Compound & Symmetry & lab value & Method & Remark & Calculated band-gap energy [eV] \\
\hline
HgP2 & P63/mmc & - & GW (G0W0 from r2SCAN) & - & 0.8 \\
mercury(II) selenide & P42/mnm & HgSe (F-43m): band gap 0.0 eV (zero-gap material) & HSE06 & - & 0.0 \\
Rh3Al5 & Cmmm & - & r2SCAN & - & 0.0 \\
ZrPtAl & Pnma & - & r2SCAN & - & 0.0 \\
dipotassium tetrachlorocobaltate & P21/c & - & HSE06 & - & 4.8 \\
Li3Mn(PO4)2 & C2/c & - & HSE06 & - & 3.6 \\
La3PtGa5O14 & P321 & - & HSE06 & - & 4.2 \\
C5H2N2O6U & C2/c & - & HSE06 & - & 3.6 \\
TlSrHoCl6 & P-31c & - & HSE06 & 4f levels left out & 5.4 \\
Rb2Te & P63/mmc & Rb2Te (phase not stated): band gap 3.3 eV & r2SCAN+rVV10 & - & 2.0 \\
NaSn(HPO4)F & Pnma & - & r2SCAN+rVV10 & - & 3.8 \\
Sr2PtZn7 & P-4m2 & - & r2SCAN & - & 0.0 \\
ZrZnSb2 & P4/mmm & - & HSE06 & - & 0.0 \\
calcium phosphinate & C2/c & - & HSE06 & - & 7.1 \\
C11H12ClN3O & P-1 & - & HSE06 & - & 3.2 \\
LiCrV(PO4)2F2 & P1 & - & HSE06 & - & 2.5 \\
cesium dichloroiodate & R-3m & - & HSE06 & - & 3.3 \\
UPuCl6 & R-3 & - & r2SCAN+U & - & 0.7 \\
PbCuF4 & I4/mcm & - & r2SCAN+U & - & 2.6 \\
C14H11IN2S & P-1 & - & HSE06 & - & 3.4 \\
Ca(OH)I & C2/m & - & r2SCAN+rVV10 & - & 4.5 \\
Fe6CN2 & C2/m & - & HSE06 & - & 0.0 \\
MgZn3W4O16 & P2 & - & GW (G0W0 from r2SCAN) & - & 4.8 \\
GdI3 & R-3 & - & HSE06 & - & 3.7 \\